Calculations on the reaction Si-O + NH3 → Si-NH2 + H-O of one molecule with one Si-O bond in SiO2 (amorphous, densified) (scissile bond of 1.63 Å chosen to give a low-energy product, attacked Si center 4-fold coordinated by O, departing O 2-fold by Si with a bond angle of 138°) with r2SCAN+rVV10 (remark: not checked against measurements; the glass is a bond-switching model; other bonds change too) yield a ΔE(free molecule + empty glass → pre-reaction complex) of 0.27 eV.
Calculations on the Ga_Zr-Nb_Zr complex in m-zirconia (charge +1, spin 1/2, about C1 symmetry, nucleus: O with 1 Ga at 2.15 Å and 2 Zr at 2.27 to 2.31 Å, with the most spin) with r2SCAN on HSE06 geometries (remark: a lower, rearranged state exists; in a test radical the isotropic part was over 25% off the all-electron value) yield an isotropic ¹⁷O hyperfine constant A_iso of -95.7 MHz and a ¹⁷O anisotropic HFCC A_aniso (A∥ = A_iso + 2A_aniso) of -119 MHz.
With HSE06, we obtain for the N_O-V_O complex in theta-alumina in #12 (charge 0, spin 1/2, on the O site with 3 Al at a mean 1.83 Å and the O site with 4 Al at a mean 1.93 Å, about Cs symmetry, nucleus: O with 3 Al at 1.75 to 1.88 Å, 1.75 Å from the atom with the most spin, mean of 2 alike) (remark: this charge is never the stable one) a ¹⁷O A-tensor eigenvalue of smallest magnitude of -26.6 MHz, an intermediate-magnitude principal value of the ¹⁷O hyperfine tensor of -27.1 MHz, a ¹⁷O A-tensor eigenvalue of largest magnitude of -45.7 MHz and a core contribution to the ¹⁷O Fermi contact term of 4.42 MHz.
Calculations on an O atom (bonded to 1 In and 2 Ga; 3.00 Å from the defect) at an O vacancy holding one H (charge +1; as H on metal; the missing O was bonded to 1 In and 2 Ga; nearest metals Ga at 1.9 Å, In at 2.2 Å, Ga at 2.3 Å, Ga at 3.1 Å and Ga at 3.7 Å) in amorphous indium gallium oxide with an atomic In:Ga ratio of 1:2 with LAK on r2SCAN geometries (remark: such values missed their lab check; a learned potential made the glass) yield a ¹⁷O quadrupolar coupling constant C_Q of 5.63 MHz.
With ωB97M-V/SMD//B3LYP-D4, we obtain for IM2 along the aqueous-phase pathway for Si–N bond breaking by the OH⁻ anion in the Si(OH)3-NHSiH3 cluster model of silicon nitride (6 further explicit waters, etchant at 1 mol/L, associative path; at this point: adduct) a Si–N(leaving group) Wiberg bond index of 0.30, an intrinsic atomic orbital (IAO) charge on the Si center of 1.81 e and a q_IAO(leaving N) of -0.94 e.
With PW6B95-D3(BJ)//ωB97X-D3(BJ), we obtain for an intermediate of the gas-phase reaction CoCp(CO)2 + Si(OCH3)(OSiH3)3 → Co(CH3O)(CO)2 + Si(OSiH3)3(cyclo[CHCHCHCHCH]) (singlet, with both the old and the new bonds; second reactant: a molecular model of a methoxy group; surface modeled: silica) (remark: not checked against measurements) an enthalpy at 298 K with respect to the infinitely separated reactants of 185.9 kJ/mol.
With G0W0 from r2SCAN + r2SCAN relaxation energies, we obtain for K on Ge's site in zinc-blende GeSi in F-43m (remark: not converged with the cell's size; a charge may not be stable; not checked against measurements) a (+/0) donor level above the valence band of 0.12 eV.
With HSE06 on r2SCAN geometries, we obtain for a Zn atom (bonded to 4 O; 2.73 Å from the defect) at interstitial H (charge +1; as a hydroxyl; nearest metals In at 2.6 Å, Zn at 2.7 Å, In at 2.8 Å, In at 2.8 Å and Ga at 2.9 Å) in amorphous InGaZnO_x (In/Ga/Zn molar ratio 5/1/6) (remark: such values missed their lab check; a learned potential made the glass) a ⁶⁷Zn C_Q of -20.6 MHz.
Calculations on the band of the Ga-O stretch of OH bonded to Ga (the lower in wavenumber of 2 such; one mode per cell) at the reacting site after the step O-ZrCl3* + H2O → O-ZrCl2(OH)* + HCl (earlier: ZrCl4 binds at O-H and loses Cl as HCl) on a-InGaZnO4 surface at a coverage of 6.9 OH/nm² (in-plane cell area of 1.2 nm²) with PBEsol (remark: not checked against measurements; one small patch, and a learned potential made the glass; other bonds also changed, which the equation doesn't show; the product may have lower forms; rough, from few k-points) yield an infrared band strength per cell, summed over the two in-plane axes of 100 km/mol.
With RPBE//rev-vdW-DF2, we obtain for the reaction AlI3* → AlI2* + I* on Al-terminated θ-CuAl2(001) precovered with 1.1 iPr-amd per nm² (1.83 nm² cell, iPr-amd: N,N'-diisopropylacetamidinate) (remark: the surface itself rearranges; the layer rearranges into a higher form than its reference, and a lower one may exist) an activation barrier relative to the adsorbed reactant of 0.26 eV and an apparent activation energy relative to the gas-phase reactant of -0.67 eV.
Calculations on the ligand transfer F* + Al(CH3)3 → CH3* + AlF(CH3)2, which hands CH3 to a top Hf atom (originally bonded to 5 F and 3 O; already with 1 CH3 in place of as many F) on fluorinated m-HfO2(-111) with 18.3 F/nm² (surface area of 1.31 nm² per cell) with r2SCAN+rVV10 (remark: the starting surface has a lower form; the surface is metastable, as it has a lower form) yield a ΔZPE of activation from the adsorbed state of 0.04 eV, a zero-point vibrational energy correction to the TS energy, with separated reactants as the zero of energy of 0.08 eV and a zero-point correction to the adsorption energy before reaction of 0.04 eV.
Calculations on gaseous Mo(HCOO)Br3 with r2SCAN-D4//ωB97X-D3(BJ) (remark: the singlet is spin-contaminated, so the true gap may be twice this) yield an ES − ET of 43.1 kJ/mol.
Calculations on a Mo_Zn center in wurtzite zinc oxide (M_tot = 1 μ_B at q = +3, M_tot = 2 μ_B at q = +2) with r2SCAN (remark: from an extrapolated curve; such values missed their lab check) yield a lattice relaxation energy in charge state +2, starting from the relaxed structure of charge state +3 of 0.89 eV and a dimensionless Huang–Rhys coupling constant S for the defect relaxing in charge state +2 from its charge +3 geometry of 25.
Calculations on a Ti_Al center in wurtzite aluminum nitride (charge state -1, 2 unpaired electrons) with HSE06 yield a d_Ti–N (3 nearest N) of 2.05 Å, a Ti–N bond-stretching stiffness for each of the 3 N atoms closest to Ti of 9.3 eV/Å², a Ti–N distance (4th nearest N atom) of 2.21 Å and a k_stretch(Ti–N) for the 4th nearest N of 4.9 eV/Å².
Calculations on a V_O–H complex near the Al2O3/GaN(0001) interface (a-Al2O3/GaN(0001) Ga-face, interface 1, 1.1 Å into the a-Al2O3) with r2SCAN (remark: one site in one model; includes a wider rearrangement of the stack; a lower structure may be missing; not checked against measurements) yield a H binding energy (positive if bound) relative to interstitial H 5.1 Å into amorphous Al2O3, Fermi level at mid-gap of GaN of -0.33 eV.
With harmonic transition-state theory on r2SCAN+rVV10//rev-vdW-DF2, we obtain for the reaction Ru(EtCp)(dmpd)* → Ru(cyclo[C(CHCH3)CHCHCHCH])(dmpd)* + H* on Ru(0001) precovered with 7.5 CO per nm² (1.59 nm² cell, dmpd: 2,4-dimethylpentadienyl) (remark: the same calculation in rev-vdW-DF2 missed its lab check on clean surfaces' barriers; any barrier to entering the layer is left out; may be too fast, as any rise to the separated fragments isn't counted) a log₁₀ of the reaction probability per gas-surface collision at 300 °C, without blocking by the layer of 0.0.